HSE06 predicts that an O vacancy near the interface of HfO2 on Si(001) (6.5 Å into the amorphous HfO2 from interface 1, the upper (001) face of Si against HfO2, total charge 0, reaction: the O vacancy + H2 → 2 H on its cations) (remark: one path at one site in one model; the H2 is bound to the site; a doubtful saddle; no saddle lies above both ends; not checked against measurements) has an energy of the transition state relative to the neutral site alone and H2 in the gas of 0.77 eV.
HSE06 predicts that an ordinary Hf-O bond near the o-phase Hf0.5Zr0.5O2(100)/a-Al2O3 interface (0.0 Å into the amorphous Al2O3 from interface 1, total charge 0, reaction: among the atoms of Hf-O + H2, a step that breaks Hf-O and H-H and forms Zr-H, Al-H and O-H) (remark: one path at one site in one model; a more direct path may be much lower; more than one step, with one saddle converged; not checked against measurements) has an energy of the transition state relative to the neutral site alone and H2 in the gas of 2.28 eV.